Calculated properties

Q: What does PET-OMat-S (machine-learned potential) give for hexagonal Mo3Ir3Ge2Si (space group P-6)?
A: The GH is 87.16 GPa, the Hill-averaged Young's modulus is 232.3 GPa, the single-crystal elastic constant C11 is 351.7 GPa, the single-crystal elastic constant C12 is 182.2 GPa, the single-crystal elastic constant C13 is 173.9 GPa and the single-crystal elastic constant C33 is 323.8 GPa.

Task: estimate the MACE-MPA-0 (machine-learned potential) result for orthorhombic ScBa2Cu3O7 (space group Pmmm).
Answer: GH 45.68 GPa, Hill-averaged Young's modulus 115.5 GPa, VRH Poisson's ratio 0.264, speed of sound (longitudinal, polycrystalline) 4.891 km s⁻¹, transverse acoustic velocity vT in polycrystalline form 2.771 km s⁻¹ and ΘD (elastic) 386.6 K

Task: estimate the PET-OMat-S (machine-learned potential) result for trigonal CdHgTe2 (space group P3m1).
Answer: GH 13.09 GPa, Hill-averaged Young's modulus 34.48 GPa, single-crystal elastic constant C11 50.49 GPa, single-crystal elastic constant C12 26.05 GPa, single-crystal elastic constant C13 17.75 GPa and single-crystal elastic constant C33 58.71 GPa

Q: What does MACE-MPA-0 (machine-learned potential) give for orthorhombic Mg3ZnO4 (space group Cmmm)?
A: The GH is 96.06 GPa, the Hill-averaged Young's modulus is 238.6 GPa and the E − E(R-3m) is -4.54 meV per atom.